Calculated properties

Q: What does r2SCAN give for N replacing O near the amorphous SiO2/amorphous InGaZnO4 interface (structural model 2) (6.4 Å into the amorphous InGaZnO4 from interface 1) (remark: one site in one model; the glass itself may hold the carrier; includes a wider rearrangement of the stack; an unsure charge correction; the same calculation in HSE06 missed its lab check)?
A: The defect level (+4/-1) above EV of a-InGaZnO4 is 0.75 eV.